Calculated properties

* bare Ru(0001), reaction Me* → CH2* + H* (ligand's decomposition on a metal; following CH4 → Me* + H), 1.01 nm² cell: rev-vdW-DF2//r2SCAN+rVV10 (remark: not checked against measurements) reaction energy (negative = exothermic) -0.16 eV
* cubic molybdenum in Im-3m, #229, O hopping between interstitial positions: r2SCAN+rVV10 + harmonic transition-state theory on rescaled r2SCAN geometries and vibrations (remark: the same calculation in r2SCAN missed its lab check on diffusivities; in at least one functional the barrier is too small to resolve; rough, as the barrier is comparable to kT) log₁₀ D (D in m²/s) at 100 °C -8.7, log₁₀ D (D in m²/s) at 400 °C -8.4, log₁₀ D (D in m²/s) at 800 °C -8.3, activation energy for diffusion from the Arrhenius slope at 400 °C 0.05 eV, log₁₀ of the diffusivity prefactor in m²/s at 400 °C -8.1
* clean W(110) surface, inhibitor layer of benzaldehyde (bound by benzaldehyde → C7H5O* + ½ H2), in-plane cell area 1.48 nm², areal density of 0.7 molecules/nm²: r2SCAN+rVV10 work function (WF) 4.54 eV
* cubic SrTiO3 in Pm-3m, Si on Sr's site: DD-RSH-CAM (remark: the perfect host is probably unstable at 0 K; a further charge may be stable) most positive stable charge state 2 e, minimum stable charge state 0.00 e
* wet chemical oxidation of the Si-Si bond in silicon (cluster model SiHF2-SiH3) by aqueous HO2⁻, with 3 extra water molecules treated explicitly, 1 mol L⁻¹ etchant, oxidation via a multistep mechanism: DLPNO-CCSD(T)/CBS//B3LYP-D4 plus ωB97M-V/SMD solvation (remark: this method missed its lab check; the vibrations don't confirm a saddle) Gibbs energy of the third transition state relative to the separated reactants (Si-O forms and Si-O breaks, 25 °C) 18.8 kJ/mol
* vacuum-separated Hf0.5Zr0.5O2 (011) slab containing 12 cation planes and constructed from the non-centrosymmetric orthorhombic structure (space group Pca2_1), spontaneous polarization along c, Hf and Zr on alternating atomic planes, 1 × 2 lateral cell, positive face gains and negative face loses 1 O²⁻ per 75 Å²: r2SCAN+rVV10 (remark: not checked against measurements) effective coordination number in cation layer 7, counted from the positively polarized surface 6.8, effective coordination number in cation layer 8, counted from the positively polarized surface 6.8, effective coordination number in cation layer 9, counted from the positively polarized surface 6.8, effective coordination number in cation layer 10, counted from the positively polarized surface 6.6, effective coordination number in cation layer 11, counted from the positively polarized surface 6.4, effective coordination number in cation layer 12, counted from the positively polarized surface 5.0
* bare Cu(111), reaction RuCp2 → C10H9Ru* + H* (by C-H scission; RuCp2 = bis(cyclopentadienyl)ruthenium) at a full inhibitor layer of butylphosphonic acid (bound by BuPO3H2 → PC4H10O3* + ½ H2; 5.4 per nm²), 1.48 nm² cell: optB88-vdW//r2SCAN+rVV10 (remark: not checked against measurements; a surface atom is drawn up, over an unknown barrier; an inhibitor lifts off the surface, over an unknown barrier; from a constrained structure, not a true saddle; includes a rearrangement of the surface; the inhibitors move aside, over an unknown barrier) transition-state energy relative to the separated reactants 3.11 eV, activation barrier relative to the adsorbed state 3.69 eV, ΔETS, inhibited minus uninhibited surface, each at its best site 2.71 eV
* (0001) LaF3 surface, ligand transfer F* + AlCl(CH3)2 → CH3* + AlFCl(CH3), which hands CH3 to a top La atom (originally bonded to 9 F), cell area 1.33 nm²: RPBE//r2SCAN+rVV10 (remark: not checked against measurements) energy of adsorption before the reaction step (negative if bound) -0.65 eV, E_rxn, isolated reactants to isolated products 1.20 eV, reaction energy before product desorption, relative to the separated reactants 1.28 eV, desorption energy of the gaseous reaction product -0.09 eV
* clean Si(001)-(2×1) surface, εxx = εyy = +3.0%, reaction Al (adatom) + Si (top layer) → Al (top layer) + Si (adatom) (incorporation of an adatom), surface supercell of 2.51 nm²: r2SCAN+rVV10 (remark: not checked against measurements; a bare dimer is flat rather than buckled in some state; includes a rearrangement of the surface; on this stretched face a flat dimer may be lower) ΔE of incorporation (negative = energetically favorable) -0.29 eV
* rutile titanium(IV) oxide, F(O), charge 0, spin 1/2, about Cs symmetry, nucleus: O with 3 Ti at 1.88 to 2.02 Å, 2.02 Å from the atom with the most spin: HSE06 hybrid DFT ¹⁷O principal hyperfine coupling constant (smallest in magnitude) 0.45 MHz, intermediate-magnitude principal value of the ¹⁷O hyperfine tensor 9.07 MHz, oxygen-17 hyperfine interaction tensor eigenvalue farthest from zero 11.7 MHz, core spin-polarisation contribution to A_iso(¹⁷O) -1.41 MHz
* amorphous SiO2, reaction Si-O + CH3OH → Si-OCH3 + H-O of one molecule with one Si-O bond, at one 1.63 Å bond picked as typical, with the attacked Si bonded to 4 O, and the leaving O to 2 Si at an angle of 126° to the bond: PBE0-D3(BJ) on r2SCAN+rVV10 geometries (remark: not checked against measurements; a learned potential made the glass) E(pre-reaction complex) − E(empty glass) − E(free molecule) 0.21 eV
* shorted ferroelectric capacitor with P4mm KNbO3(001) meeting the terminal Ir plane of IrAl(001) at both interfaces, NbO2-terminated film of 17 cation planes, IrAl electrodes (CsCl structure) coherently strained to the film, sharp interfaces, monodomain: TASK on r2SCAN+rVV10 geometries (remark: the same calculation in r2SCAN+rVV10 missed its lab check; the electrode is strained by up to 6.1%; sensitive to the k-mesh; carriers spilled into the film in r2SCAN+rVV10, so barriers and fields reflect a pinned band edge, not the interface; includes any change in the interface's bonding) electron barrier change ΔΦn upon polarization switching (away from the electrode minus toward it) 0.79 eV